1. CsMg₂Zn₂P₃ [P4̄m2, no. 115]: r²SCAN principal component of the electric field gradient at the cesium site -3.54 ×10²¹ V/m², asymmetry parameter η of the Cs EFG tensor 0.00, Cs quadrupolar coupling constant C_Q (absolute value) 0.294 MHz, maximum cesium nuclear quadrupole resonance (NQR) frequency 0.063 MHz, principal component of the electric field gradient at the magnesium site -1.48 ×10²¹ V/m², asymmetry parameter η of the Mg EFG tensor 0.46